Simulation summary

- La$_4$NiCd intermetallic in No. 216: r2SCAN ρ$_{calc}$ 6.80 g/cm^3, ΔE vs. competing phases -3 meV per atom, E$_{coh}$ 3.83 eV/atom, DOS at the Fermi level 0.82 per eV per atom
- Ta4Pt2C3 in P-3m1: r2SCAN ρ$_{calc}$ 16.20 g/cm^3, ΔE vs. competing phases 106 meV per atom, E$_{coh}$ 7.96 eV/atom, DOS at the Fermi level 0.37 per eV per atom
- Ga$_7$Te$_8$Cl$_5$ in No. 1: r²SCAN+rVV10 ρ$_{calc}$ 4.17 g/cm^3, ΔE vs. competing phases 83 meV per atom, E$_{coh}$ 3.06 eV/atom
- Nb2O5 in P21/c: r2SCAN ρ$_{calc}$ 5.06 g/cm^3, ΔE vs. competing phases 36 meV per atom, E$_{coh}$ 6.70 eV/atom; vs measured: Nb2O5 (phase not stated): density = 4.5 g/cm³, cohesive energy = 6.85 eV per atom (atomization enthalpy at 298 K, from measured heats, thermochemical cycle)